First-principles data

1. bare Mo(110), Pt atom (bonded to 4 C, and to 4 Mo of the surface) of intact adsorbed Pt(MeCp)Me3, coverage 0.89 per nm²: RPBE ΔSCF on r²SCAN+rVV10 geometries (remark: not checked against measurements; partly dissociated, with a bond stretched by over 18%; less sure for a transition metal in a compound) core-level Pt 4f7/2 binding-energy shift (relative to Pt bonded to 8 C in gaseous Pt(MeCp)Me3, after adding the adsorbate-free surface's work function) -1.57 eV